Calculated properties

Calculations on AcN [Fm-3m, no. 225] with r²SCAN+rVV10 yield an average volume per atom of 21.0 A^3/atom. Calculations on Nb6Ir2B9 [Fmmm] with r²SCAN yield an E_form of -0.69 eV per atom. Calculations on NiPdP4 [P2/c, no. 13] with r²SCAN+rVV10 yield a mass per unit volume of 5.12 g/cm3, a signed distance to the hull of all other phases (positive above) of 36 meV/atom and a cohesive energy (E_coh) of 4.36 eV per atom. With HSE06, we obtain for Ba2Al2S5 [C2/c, no. 15] a net magnetization of 0.00 Bohr magnetons per atom. Calculations on Li3La8CuNb4O24 [P-1, no. 2] with r²SCAN yield a mass per unit volume of 6.21 g/cm3, a signed distance to the hull of all other phases (positive above) of 30 meV/atom and a cohesive energy (E_coh) of 6.58 eV per atom. Calculations on Ti5CN4 [R-3m, no. 166] with r²SCAN yield a net magnetization of 0.00 Bohr magnetons per atom. Calculations on the (110) face of Sc2Fe3Co [Cmcm, no. 63] with r²SCAN yield a surface energy γ of 1.97 J m⁻². Calculations on InGaN2 [P-4m2] (temperature: 300, doping: 20) with r²SCAN with spin-orbit coupling yield a power factor S²σ at optimal electron doping at 300 K for a relaxation time of 10 fs of 0.9 μW/(cm K²), a peak thermoelectric power factor (PF) for electrons along the most favorable axis at 300 K with a constant relaxation time of 10 fs of 1.3 μW/(cm K²), an inertial (conductivity) effective mass at 300 K with 10²⁰ holes/cm³ of 1.04 m_0, a (S²σ)_max for hole doping (CRTA, τ = 10 fs, T = 300 K) of 4.9 μW/(cm K²) and a maximum p-type power factor along the best axis at 300 K (τ = 10 fs) of 7.3 μW/(cm K²). Calculations on PdXe35 [P-6m2, no. 187] with HSE06 yield a computed band gap E_g of 2.54 eV. Calculations on the (111) surface of Ba2As7I [P213] with r²SCAN (remark: may be polar) yield a surface energy γ of 0.32 J m⁻². Calculations on the (110) face of Li3TaO4 [Pmn21, no. 31] with r²SCAN yield a surface energy γ of 0.55 J m⁻². With r²SCAN, we obtain for the (100) face of YMgAlGeO6 [C2, no. 5] a surface energy γ of 2.98 J m⁻².